Computed values

| Compound | Space group | Case | lab value | Method | Result |
|---|---|---|---|---|---|
| ZnNiLa2 | Amm2, No. 38 | -1.5% equibiaxial strain in (001) | - | hybrid DFT (HSE06) | lowest zone-center optical phonon frequency (negative if imaginary) 43.19 cm^-1 |
| BaSrCa4La2Ni2 | I4/mmm | - | - | DFT (PBEsol) | average DOS within approximately ±0.4 eV of the Fermi level 0.946 states/eV per atom; highest Gamma-point phonon wavenumber of the calculated cell 193.5 cm^-1; SrCa2LaNi–BaCa2LaNi mixing energy (P4/mmm endmembers as reference) -0.761 meV atom⁻¹ |
| ZnCdGeSe4 | I-4, No. 82 | - | - | DFT (r2SCAN) | unit cell dimension a 5.533 Å; cell length c 11.75 Å; ρ 5.229 g/cm^3; mean nearest-neighbour distance 2.435 Å; shortest Se–X distance (X in the first shell) 2.382 Å; longest center-to-vertex distance in the Se coordination polyhedron 2.643 Å |
| InCu2BSe4 | I-4, No. 82 | - | - | SG4 | harmonic average of the effective mass of holes over crystal directions 0.195 m_0; arithmetic mean of the Voigt and Reuss shear moduli 29.54 GPa; Young's modulus E in the Hill approximation 78.75 GPa; elastic stiffness coefficient c11 104.0 GPa; elastic stiffness coefficient c12 62.85 GPa |
| Zn2Mg2BeTe5 | R3m, No. 160 | - | - | DFT (r2SCAN) | total (electronic + ionic) dielectric constant 9.0 |
| PI3 (phosphorus(III) iodide) | P-1, No. 2 | - | - | rVV10 | volume 41.9 Å³ per atom |
| MgO (magnesium monoxide) | Fm-3m, No. 225 | uniaxial strain ∥ [111]: +0.75% | unstrained MgO (Fm-3m): a = 4.213 Å (bulk); unstrained MgO (periclase, Fm-3m): density = 3.58 g/cm³ (298 K) | DFT (r2SCAN) | unit cell dimension a 4.202 Å; ρ 3.607 g/cm^3; mean nearest-neighbour distance 2.101 Å; shortest Mg–X distance (X in the first shell) 2.101 Å; longest center-to-vertex distance in the Mg coordination polyhedron 2.101 Å; average Poisson strain -0.105 % |
| MAX-phase AlTi2N | - | - | a = 2.991 Å (hexagonal H phase), density = 4.31 g/cm³ (ceramic) | DFT (r2SCAN) | unit cell dimension a 2.977 Å; cell length c 13.62 Å; ρ 4.344 g/cm^3; mean nearest-neighbour distance 2.263 Å; shortest N–X distance (X in the first shell) 2.076 Å; longest center-to-vertex distance in the N coordination polyhedron 2.076 Å |